First-principles data

cubic Mn₄Ni₃Pd (Im-3m), under biaxial strain of +3% in the (111) plane / SevenNet-0 (machine-learned potential) / E(ε) − E(0): 17.51 meV/atom / average in-plane stress (tensile positive): 6.872 GPa
tetragonal O₈Si₃Zr (P-4m2), under biaxial strain of +1.5% in the (001) plane / PET-OMAD-S+D3(BJ) (machine-learned potential) / E(ε) − E(0): 2.577 meV/atom / average in-plane stress (tensile positive): 1.381 GPa
cubic In₆IrO₈Si₂ (Fm-3m), -3.6% (001) biaxial strain, out-of-plane dimension fixed / PBE / E(ε) − E(0): 32.22 meV/atom / average in-plane stress (tensile positive): -9.646 GPa
monoclinic AsClO₄Y₄ (P2/m), -1% uniaxial deformation along [010] / MACE-MPA-0+D3(BJ) (machine-learned potential) / E(ε) − E(0): 0.617 meV/atom / applied uniaxial stress (σ > 0 for tension): -1.166 GPa
rock-salt ZnO (Fm-3m), +1% biaxial strain in the (001) plane, other dimensions held / LDA / E(ε) − E(0): 2.514 meV/atom / average in-plane stress (tensile positive): 4.228 GPa
monoclinic HfO₅W (Pm), under biaxial strain of -1.5% in the (100) plane / CHGNet 0.3.0 (machine-learned potential) / E(ε) − E(0): 4.551 meV/atom / average in-plane stress (tensile positive): -3.387 GPa
InGa3P3Sb (Pmm2), +2.4% uniaxial strain along [100], other dimensions held / PET-OMat-S (machine-learned potential) / E(ε) − E(0): 3.724 meV/atom / applied uniaxial stress (σ > 0 for tension): 2.028 GPa
rhombohedral AuC₂N₂Rb (R-3), under biaxial strain of +0.8% in the (0001) plane / PET-OMat-S (machine-learned potential) / E(ε) − E(0): 0.072 meV/atom / average in-plane stress (tensile positive): 0.057 GPa
Ba2TiSnO6 (P4/mmm), +4.5% uniaxial strain along [110] / rigid-ion Morse (force field) / E(ε) − E(0): 18.29 meV/atom / applied uniaxial stress (σ > 0 for tension): 9.453 GPa
InGaO3 (R3c), +1.8% shear strain between [1-100] and [11-20] / PBEsol / E(ε) − E(0): 0.930 meV/atom / τ_shear: 1.496 GPa
CoNiSi4 (C2/m), +3% biaxial strain in the (001) plane, other dimensions held / GFN1-xTB (tight binding) / E(ε) − E(0): 20.11 meV/atom / average in-plane stress (tensile positive): 6.644 GPa
hexagonal Mo₃S₈W (P-6m2), -2.4% (0001) biaxial strain, out-of-plane dimension fixed / TPSS (remark: doubtful: it includes the strain energy of another functional's geometry) / E(ε) − E(0): 1.987 meV/atom
orthorhombic InO₆Pb₂V (Pmm2), under biaxial strain of -1% in the (001) plane / LDA / E(ε) − E(0): 1.558 meV/atom / average in-plane stress (tensile positive): -1.839 GPa
Mg2TiSiO6 (R3), -3.6% uniaxial strain along [0001] / MACE-MPA-0 (machine-learned potential) / E(ε) − E(0): 10.64 meV/atom / applied uniaxial stress (σ > 0 for tension): -9.669 GPa
trigonal titanium disulfide (P-3m1), under biaxial strain of +3% in the (0001) plane / PBE+D3(BJ) / E(ε) − E(0): 14.99 meV/atom / average in-plane stress (tensile positive): 4.736 GPa
baddeleyite-type titanium dioxide (P2₁/c), under biaxial strain of +3% in the (100) plane / PBE (remark: doubtful: it includes the strain energy of another functional's geometry) / E(ε) − E(0): -1.107 meV/atom